Computed values

compound	case	functional	remark	result
MgO	S_i diffusion, path: the lowest for long-range travel within one plane, charge +2	r²SCAN	not checked against measurements	E_m 0.34 eV
Si(100)-(2×1):H (one H per dimer atom)	reaction Si-H* + Zr(NMe2)4 → Si-NMe2* + ZrH(NMe2)3 (ligand's swap with surface hydrogen), A_cell = 1.18 nm²	r2SCAN+rVV10	its k-points omit Γ, so the gap may be too wide	vacuum-aligned highest occupied eigenvalue of the initial slab -5.26 eV; pre-reaction slab LUMO (vs. vacuum) -3.56 eV; energy of the slab's highest occupied state with respect to vacuum after reaction and desorption of any gaseous byproduct -4.88 eV; post-reaction slab LUMO (vs. vacuum, any volatile product removed) -3.29 eV